Simulation summary

According to PBEsol, orthorhombic RbNa5As2 (rubidium sodium arsenide) in Immm has a shear modulus (Hill average) of 6.44 GPa, a Young's modulus (Hill average) of 16.96 GPa, a Poisson's ratio (Hill average) of 0.316, a longitudinal speed of sound in a polycrystal of 3.213 km/s, a transverse speed of sound in a polycrystal of 1.665 km/s and an elastic Debye temperature of 176.1 K.

According to PBEsol, KRbU2O6 in Fm-3m (+2% uniaxial strain along [111]) has a net moment of 0.20 μB per atom.